Computed values

formula & system & method & remark & Hf-F bond length (min) [Å] & maximum bond distance r$_{max}$(Hf–F) [Å] & Hf-O bond length (min) [Å] & maximum bond distance r$_{max}$(Hf–O) [Å] \\
\hline
a-HfO$_2$ with F coverage of 6.7 nm⁻² & surface Hf atom (bonded to 5 F and 2 O; 1.7 Å below the adsorbate-free surface's top heavy atom) beside reacted XeF2 (split into Xe (with no bond to the surface) and 2 × F (on Hf)), 0.84 nm⁻² coverage & r2SCAN+rVV10 & one small patch, and a learned potential made the glass; the surface is metastable, as it has a lower form; other products may be lower & 1.88 & 2.14 & 2.16 & 2.21 \\